Computed values

formula  space group  case  functional  remark  result
ErCu4Al8  I4/mmm, tetragonal  (110) face, terminated by a half-occupied layer of Al over ErCu2  r2SCAN meta-GGA  -  work function 4.00 eV
BaTa2V2O11  R-3m  O vacancy, site 9d at 0.5 0 0.5  r²SCAN with HSE06 band edges  further charges may be stable; By its imaginary polar vibration the perfect crystal would distort at 0 K, and these numbers are for the undistorted form  unpaired electrons (charge +2) 0.00; unpaired electrons (charge +1) 1
Y2RhSi3  P6_3/mmc, hexagonal  (0001) face, terminated by 4 Y over Rh  r2SCAN meta-GGA  -  work function 3.59 eV
KTe3O6F  R-3, rhombohedral  (0001) face, terminated by K over 3 O, from the bulk band edges  HSE06 hybrid DFT  -  ionization potential 5.53 eV
Nb5GaSn2  I4/mcm  dilute Y solute  r2SCAN meta-GGA  it replaces Nb; with a chemical potential of -0.39 eV for the replaced atom  heat of solution from its element -0.16 eV
Ruddlesden-Popper Ba2SnO4  I4/mmm  O vacancy, site 4e at 0 0 0.16  r²SCAN with HSE06 band edges  further charges may be stable  unpaired electrons (charge +2) 0.00; unpaired electrons (charge +1) 1; unpaired electrons (charge 0) 0.00
BaCaCrF7  P2/c  (111) surface, ending in 4 F over 3 F, from the bulk band edges  r²SCAN+U  -  ionization potential 7.01 eV
BaCa2Ge3O9  P-1  (010) surface, ending in O over O, Ba, Ge and O, from the bulk band edges  r2SCAN meta-GGA  -  electron affinity 2.74 eV
Lu3B5O12  Pmna, orthorhombic  missing B atom, Wyck. 8i, x/a = 0.2, y/b = 0.47, z/c = 0.85  r²SCAN with HSE06 band edges  further charges may be stable  transition level above valence band (-2/-3) 2.68 eV; transition level below conduction band (-2/-3) 4.49 eV
calcium ferrite-type CaAl2O4  Pnma  (100) surface, ending in Ca over O, from the bulk band edges  HSE06 hybrid DFT  -  ionization potential 5.65 eV
C8H6Br2CdN4  Cmcm, orthorhombic  (001) face, terminated by Br over CdC8N4H6, from the bulk band edges  HSE06 hybrid DFT  -  ionization potential 7.81 eV
LiCuO  I4/mmm, tetragonal  C at the O position  HSE06 hybrid DFT  -  transition level above valence band (0/-1) 1.19 eV; transition level below conduction band (0/-1) 1.11 eV